| Compound | System | Method | Remark | Areal density of O(film)–Rh(electrode) contacts [per nm²] | Shortest O(film)–Rh(electrode) distance [Å] | Mean contact distance d(O_film–Rh_electrode) [Å] | Areal density of Zr(film)–Rh(electrode) contacts [per nm²] | Shortest Zr(film)–Rh(electrode) distance [Å] | Mean contact distance d(Zr_film–Rh_electrode) [Å] |
|---|---|---|---|---|---|---|---|---|---|
| polar orthorhombic Hf$_{0.5}$Zr$_{0.5}$O$_{2}$(111) thin film (space group Pca2_1) with rhodium (111) top and bottom electrodes shorted together | 6 cation planes thick, ordered alloy, fcc Rh strained to fit the film, abrupt single-domain model, polarization counted from cubic fluorite, with 1/2 F added for each outermost cation at its top interface, polarized toward the top interface, at the interface that the polarization points away from | r2SCAN+rVV10 | not checked against measurements; the film became distorted at an interface | 11.0 | 1.97 | 2.16 | 17.7 | 2.94 | 3.46 |